In3As2Sb (space group P-3m1), +2.4% uniaxial strain along [0001]; DFT-PBEsol; V/N 24.4 Å³ per atom
BaCuPS4 (space group I-4), +1.5% biaxial strain in the (001) plane; PET-OMAD-S (machine-learned potential); V/N 25.3 Å³ per atom